{"compound": "ordered Ta0.5Nb0.5Ru3", "space_group": "P4/mmm", "method": "DFT-PBEsol", "mean density of states in a window of roughly ±0.2 eV centred on E_F [states/eV per atom]": 1.095}
{"compound": "Co6FePt", "space_group": "P4/mmm", "method": "DFT-PBEsol", "mean density of states in a window of roughly ±0.2 eV centred on E_F [states/eV per atom]": 1.159, "spin polarization around the Fermi energy [%]": -63.33, "maximum local spin moment [μ_B]": 2.545}
{"compound": "C3HfTa2", "space_group": "P-3m1", "method": "DFT-r2SCAN", "mean density of states in a window of roughly ±0.2 eV centred on E_F [states/eV per atom]": 0.247}
{"compound": "AlNi", "space_group": "C2/m", "system": "+1% biaxial strain in the (010) plane", "method": "DFT (LDA)", "mean density of states in a window of roughly ±0.2 eV centred on E_F [states/eV per atom]": 0.518, "strain energy per atom [meV/atom]": 2.123, "direction-averaged in-plane stress σ_ip (positive for tension) [GPa]": 2.787}